DFT (PBE) run on ZrSn₃S₈, freestanding sheet finished: EA = 6.04 eV
hybrid DFT (HSE06) run on WMoS2Se2, sheet finished: EA = 3.57 eV
HSE06@PBE run on NbReS4, sheet, +2.4% biaxial strain in its plane finished: EA = 4.53 eV
DFT (PBE) run on ordered W₀.₅Mo₀.₅O₃, freestanding sheet (remark: doubtful) finished: EA = 7.05 eV